Calculated properties

| formula | symmetry | method | remark | result |
|---|---|---|---|---|
| hexagonal ScZr3 intermetallic | #194 | r2SCAN+rVV10 | - | elongation of the Wulff shape 1.07; flatness of the Wulff construction 1; largest {hkl} Wulff area fraction 36 %; surface energy weighted by Wulff facet area fractions 1.90 J/m2; formation energy of a 5 nm nanoparticle 0.333 eV atom⁻¹; sphericity Ψ of the equilibrium particle shape 0.97 |
| monoclinic Zr6N5 (zirconium nitride) | #12 | r2SCAN meta-GGA | - | elongation of the Wulff shape 1.02; flatness of the Wulff construction 1; largest {hkl} Wulff area fraction 67 %; surface energy weighted by Wulff facet area fractions 1.581 J/m2; formation energy of a 5 nm nanoparticle -1.604 eV atom⁻¹; sphericity Ψ of the equilibrium particle shape 0.81 |
| orthorhombic NaBaCa intermetallic | #74 | r2SCAN+rVV10 | - | elongation of the Wulff shape 1.05; flatness of the Wulff construction 1.024; largest {hkl} Wulff area fraction 23 %; surface energy weighted by Wulff facet area fractions 0.42 J/m2; formation energy of a 5 nm nanoparticle 0.179 eV atom⁻¹; sphericity Ψ of the equilibrium particle shape 0.97 |
| rhombohedral In3AlO6 (indium aluminum oxide) | #148 | r2SCAN meta-GGA | - | elongation of the Wulff shape 1; flatness of the Wulff construction 1.02; surface energy weighted by Wulff facet area fractions 1.35 J/m2; formation energy of a 5 nm nanoparticle -2.059 eV atom⁻¹; sphericity Ψ of the equilibrium particle shape 0.91 |
| rhombohedral NbNi intermetallic | #166 | r2SCAN meta-GGA | - | elongation of the Wulff shape 1; flatness of the Wulff construction 1.06; largest {hkl} Wulff area fraction 27 %; surface energy weighted by Wulff facet area fractions 2.56 J/m2; formation energy of a 5 nm nanoparticle 0.068 eV atom⁻¹; sphericity Ψ of the equilibrium particle shape 0.98 |
| cubic Sc3ZnO (scandium zinc oxide) | #221 | r2SCAN meta-GGA | - | elongation of the Wulff shape 1; flatness of the Wulff construction 1; largest {hkl} Wulff area fraction 48 %; surface energy weighted by Wulff facet area fractions 1.499 J/m2; formation energy of a 5 nm nanoparticle -1.322 eV atom⁻¹; sphericity Ψ of the equilibrium particle shape 0.95 |
| rhombohedral Sr3ScCrO6 (strontium scandium chromium oxide) | #167 | r2SCAN meta-GGA | - | elongation of the Wulff shape 1.36; flatness of the Wulff construction 1; largest {hkl} Wulff area fraction 47 %; surface energy weighted by Wulff facet area fractions 1.247 J/m2; formation energy of a 5 nm nanoparticle -3.014 eV atom⁻¹; sphericity Ψ of the equilibrium particle shape 0.93 |
| CrMnPt6 | P4/mmm | r2SCAN meta-GGA | - | elongation of the Wulff shape 1; flatness of the Wulff construction 1.01; surface energy weighted by Wulff facet area fractions 1.87 J/m2; formation energy of a 5 nm nanoparticle -0.193 eV atom⁻¹; relative area of the {001} form in the equilibrium morphology 7 % |
| MgSeO4 | Pnma | r2SCAN meta-GGA | - | elongation of the Wulff shape 1.375; flatness of the Wulff construction 1.26; largest {hkl} Wulff area fraction 37 %; surface energy weighted by Wulff facet area fractions 0.63 J/m2; formation energy of a 5 nm nanoparticle -1.505 eV atom⁻¹; sphericity Ψ of the equilibrium particle shape 0.90 |
| C14 Ti2Ni3Si | - | r2SCAN meta-GGA | - | elongation of the Wulff shape 1; flatness of the Wulff construction 1.1; surface energy weighted by Wulff facet area fractions 2.35 J/m2; formation energy of a 5 nm nanoparticle -0.413 eV atom⁻¹; sphericity Ψ of the equilibrium particle shape 0.98 |
| orthorhombic YTa3C4 (yttrium tantalum carbide) | #65 | r2SCAN meta-GGA | - | elongation of the Wulff shape 1.08; flatness of the Wulff construction 1.012; surface energy weighted by Wulff facet area fractions 1.43 J/m2; formation energy of a 5 nm nanoparticle -0.478 eV atom⁻¹; sphericity Ψ of the equilibrium particle shape 0.81 |
| orthorhombic NiGe | - | r2SCAN meta-GGA | - | elongation of the Wulff shape 1.03; flatness of the Wulff construction 1.067; largest {hkl} Wulff area fraction 26 %; surface energy weighted by Wulff facet area fractions 1.41 J/m2; formation energy of a 5 nm nanoparticle -0.115 eV atom⁻¹; sphericity Ψ of the equilibrium particle shape 0.95 |
| hexagonal VNiGa intermetallic | #194 | r2SCAN meta-GGA | - | elongation of the Wulff shape 1; flatness of the Wulff construction 1.22; largest {hkl} Wulff area fraction 42 %; surface energy weighted by Wulff facet area fractions 1.91 J/m2; formation energy of a 5 nm nanoparticle -0.151 eV atom⁻¹; sphericity Ψ of the equilibrium particle shape 0.94 |
| triclinic Ta2Nb6W intermetallic | #2 | r2SCAN meta-GGA | - | elongation of the Wulff shape 1; flatness of the Wulff construction 1.02; largest {hkl} Wulff area fraction 15 %; surface energy weighted by Wulff facet area fractions 2.46 J/m2; formation energy of a 5 nm nanoparticle 0.345 eV atom⁻¹; sphericity Ψ of the equilibrium particle shape 0.93 |
| rhombohedral Zr2ZnAl3 intermetallic | #166 | r2SCAN meta-GGA | - | elongation of the Wulff shape 1.05; flatness of the Wulff construction 1; surface energy weighted by Wulff facet area fractions 1.852 J/m2; formation energy of a 5 nm nanoparticle -0.336 eV atom⁻¹; sphericity Ψ of the equilibrium particle shape 0.97 |
| monoclinic La5Nb2O12 (lanthanum niobium oxide) | #12 | r2SCAN meta-GGA | - | elongation of the Wulff shape 1.48; flatness of the Wulff construction 1.149; largest {hkl} Wulff area fraction 52 %; surface energy weighted by Wulff facet area fractions 0.85 J/m2; formation energy of a 5 nm nanoparticle -3.406 eV atom⁻¹; sphericity Ψ of the equilibrium particle shape 0.88 |
| cubic AcMnO3 (actinium manganese oxide) | #221 | r2SCAN+rVV10 | - | elongation of the Wulff shape 1; flatness of the Wulff construction 1; surface energy weighted by Wulff facet area fractions 1.477 J/m2; formation energy of a 5 nm nanoparticle -2.950 eV atom⁻¹; sphericity Ψ of the equilibrium particle shape 0.93 |
| alpha-Ga2O3 | - | r2SCAN meta-GGA | with most of the surface rearranged | elongation of the Wulff shape 1; flatness of the Wulff construction 1.15; surface energy weighted by Wulff facet area fractions 1.43 J/m2; formation energy of a 5 nm nanoparticle -1.959 eV atom⁻¹; sphericity Ψ of the equilibrium particle shape 0.94 |
| orthorhombic Ca2Hg intermetallic | #62 | r2SCAN+rVV10 | - | elongation of the Wulff shape 1.04; flatness of the Wulff construction 1.041; largest {hkl} Wulff area fraction 24 %; surface energy weighted by Wulff facet area fractions 0.73 J/m2; formation energy of a 5 nm nanoparticle -0.276 eV atom⁻¹; sphericity Ψ of the equilibrium particle shape 0.96 |
| HfSiO4 | I41/amd | r2SCAN meta-GGA | - | elongation of the Wulff shape 1.42; flatness of the Wulff construction 1; largest {hkl} Wulff area fraction 53 %; surface energy weighted by Wulff facet area fractions 1.41 J/m2; formation energy of a 5 nm nanoparticle -3.324 eV atom⁻¹; sphericity Ψ of the equilibrium particle shape 0.90 |
| orthorhombic Pr4SbSe3 | #65 | r2SCAN+rVV10 | - | elongation of the Wulff shape 1; flatness of the Wulff construction 1.003; surface energy weighted by Wulff facet area fractions 0.68 J/m2; formation energy of a 5 nm nanoparticle -1.783 eV atom⁻¹; sphericity Ψ of the equilibrium particle shape 0.81 |
| Sc3GaO | Pm-3m | r2SCAN meta-GGA | - | elongation of the Wulff shape 1; flatness of the Wulff construction 1; largest {hkl} Wulff area fraction 51 %; surface energy weighted by Wulff facet area fractions 1.327 J/m2; formation energy of a 5 nm nanoparticle -1.466 eV atom⁻¹; sphericity Ψ of the equilibrium particle shape 0.94 |
| orthorhombic NiSeO4 | #63 | r2SCAN+U | - | elongation of the Wulff shape 1.05; flatness of the Wulff construction 1.35; largest {hkl} Wulff area fraction 42 %; surface energy weighted by Wulff facet area fractions 0.65 J/m2; formation energy of a 5 nm nanoparticle -0.923 eV atom⁻¹; sphericity Ψ of the equilibrium particle shape 0.91 |
| cubic Ca3Pt2Ga intermetallic | #227 | r2SCAN meta-GGA | - | elongation of the Wulff shape 1; flatness of the Wulff construction 1; largest {hkl} Wulff area fraction 51 %; surface energy weighted by Wulff facet area fractions 0.577 J/m2; formation energy of a 5 nm nanoparticle -0.633 eV atom⁻¹; sphericity Ψ of the equilibrium particle shape 0.91 |
| monoclinic Rb2Al2Sb3 (rubidium aluminum antimonide) | #12 | r2SCAN+rVV10 | - | elongation of the Wulff shape 1.03; flatness of the Wulff construction 1.28; largest {hkl} Wulff area fraction 32 %; surface energy weighted by Wulff facet area fractions 0.344 J/m2; formation energy of a 5 nm nanoparticle -0.306 eV atom⁻¹; sphericity Ψ of the equilibrium particle shape 0.92 |
| tetragonal Zr2Ga intermetallic | #140 | r2SCAN meta-GGA | - | elongation of the Wulff shape 1; flatness of the Wulff construction 1.06; surface energy weighted by Wulff facet area fractions 1.82 J/m2; formation energy of a 5 nm nanoparticle -0.243 eV atom⁻¹; sphericity Ψ of the equilibrium particle shape 0.97 |
| SrHgIn3 | I4mm | r2SCAN+rVV10 | - | elongation of the Wulff shape 1.15; flatness of the Wulff construction 1; surface energy weighted by Wulff facet area fractions 0.72 J/m2; formation energy of a 5 nm nanoparticle -0.280 eV atom⁻¹; sphericity Ψ of the equilibrium particle shape 0.94 |
| hexagonal Hf5Ge3B | #193 | r2SCAN meta-GGA | - | elongation of the Wulff shape 1.12; flatness of the Wulff construction 1; largest {hkl} Wulff area fraction 48.1 %; surface energy weighted by Wulff facet area fractions 1.88 J/m2; formation energy of a 5 nm nanoparticle -0.542 eV atom⁻¹; sphericity Ψ of the equilibrium particle shape 0.94 |
| monoclinic Hf2ZrO (hafnium zirconium oxide) | #9 | r2SCAN+rVV10 | - | elongation of the Wulff shape 1.05; flatness of the Wulff construction 1.009; surface energy weighted by Wulff facet area fractions 2.22 J/m2; formation energy of a 5 nm nanoparticle -1.214 eV atom⁻¹; sphericity Ψ of the equilibrium particle shape 0.95 |
| rhombohedral Sr3GdRhO6 (strontium gadolinium rhodium oxide) | #167 | r2SCAN meta-GGA | - | elongation of the Wulff shape 1.81; flatness of the Wulff construction 1; largest {hkl} Wulff area fraction 51 %; surface energy weighted by Wulff facet area fractions 1.15 J/m2; formation energy of a 5 nm nanoparticle -2.642 eV atom⁻¹; sphericity Ψ of the equilibrium particle shape 0.897 |
| tetragonal PuInBi2 intermetallic | #123 | r2SCAN meta-GGA | - | elongation of the Wulff shape 1.04; flatness of the Wulff construction 1; surface energy weighted by Wulff facet area fractions 0.48 J/m2; formation energy of a 5 nm nanoparticle -0.318 eV atom⁻¹; sphericity Ψ of the equilibrium particle shape 0.92 |
| tetragonal Mg3Ir5B2 (magnesium iridium boride) | #127 | r2SCAN meta-GGA | - | elongation of the Wulff shape 1.18; flatness of the Wulff construction 1; largest {hkl} Wulff area fraction 36.2 %; surface energy weighted by Wulff facet area fractions 1.97 J/m2; formation energy of a 5 nm nanoparticle -0.280 eV atom⁻¹; sphericity Ψ of the equilibrium particle shape 0.95 |